compound & case & theory & remark & E$_{ads}$ per H$_2$O on the clean slab (negative if exothermic) [eV] \\
\hline
substrate-free Hf$_{0.5}$Zr$_{0.5}$O$_2$ film 6 cation layers thick, cut parallel to the (010) plane of the non-polar Pbcn crystal & indexed on a 4.9 × 5.7 × 5.2 Å cell, Hf and Zr in alternate planes, with 2 H2O taken up on each face per 26 Å² cell & one-shot HSE06 on r²SCAN+rVV10 orbitals and geometries & the same calculation in r2SCAN+rVV10 missed its lab check; the bare film is only metastable; it may have no barrier to the lower form; only metastable & -1.081 \\